At the r²SCAN level, orthorhombic Y2Ge5 (#71) shows a theoretical E_gap of 0.00 eV. According to r²SCAN, monoclinic Fe3Se4 (#12) (remark: the magnetic order is undecided) has a net spin moment of 0.00 Bohr magnetons per atom. When it is measured, the saturation moment per atom is 0.0986 μB (ordered NiAs type). According to r²SCAN, Pd2Cu9Au2Zn3Sb2 (P-3m1) has a formation energy of -0.08 eV atom⁻¹. At the HSE level, tetragonal Rb9Mg3H14F (#140) shows a theoretical E_gap of 4.10 eV. According to HSE, KSc(CO3)2 (I-42d) has a theoretical lowest direct bandgap of 6.74 eV. At the r2SCAN+rVV10 level, tetragonal CsK2TlNbO3F3 (#107) shows a bulk elastic modulus of 45 GPa. According to r²SCAN, orthorhombic Cu6PdO8 (#71) has a volume per atom of 11.3 Å3/atom. At the r2SCAN+rVV10 level, tetragonal OsIn2Ga (#136) shows a density ρ of 9.71 g cm⁻³, an energy relative to competing phases of -5 meV per atom and a crystal binding energy relative to isolated atoms of 4.36 eV atom⁻¹. According to LDA, tetragonal ZrAu (#129) has a shear elastic modulus of 66 GPa and a modulus of elasticity of 174 GPa. At the r²SCAN level, Fe3GaB2 (P6/mmm) shows a volume per atom of 10.7 Å3/atom. According to r²SCAN, YV7S14 (P-3) has a formation energy of -1.24 eV atom⁻¹. According to r²SCAN, Zr4CoP (P4/mcc) has a net spin moment of 0.00 Bohr magnetons per atom.